{"formula": "c-Si", "case": "Hf_i defect, charge +2, spin 1, about C3v symmetry, nucleus: Si with 4 Si at 2.33 to 2.36 Å, 4.85 Å from the atom with the most spin, mean of 3 alike", "xc": "r²SCAN on HSE06 geometries", "remark": "the ground state is unsure", "∫(ρ↑ − ρ↓) dV over the atom's Voronoi cell [electrons]": 0.011}
{"formula": "monoclinic HfO2", "sg": "P21/c, monoclinic", "case": "B_i defect, charge +2, spin 1/2, about C1 symmetry, nucleus: O with 1 B at 1.44 Å and 3 Hf at 2.20 to 2.31 Å, 1.44 Å from the atom with the most spin", "xc": "r²SCAN on HSE06 geometries", "remark": "this charge is never the stable one", "∫(ρ↑ − ρ↓) dV over the atom's Voronoi cell [electrons]": 0.038}
{"formula": "4H-SiC", "case": "Ni_Si defect, 4H polytype, charge 0, spin 1, on the hexagonal site of Si, about Cs symmetry, nucleus: Ni with 4 C at 1.95 to 1.97 Å, part of the defect and with the most spin", "xc": "r²SCAN on HSE06 geometries", "∫(ρ↑ − ρ↓) dV over the atom's Voronoi cell [electrons]": 1.094}
{"formula": "α-quartz SiO2", "sg": "P3221", "case": "Pt on Si's site, charge 0, spin 1, about C2 symmetry, nucleus: Si with 4 O at 1.61 to 1.63 Å, 3.17 Å from the atom with the most spin, mean of 2 alike", "xc": "r²SCAN on HSE06 geometries", "∫(ρ↑ − ρ↓) dV over the atom's Voronoi cell [electrons]": 0.001}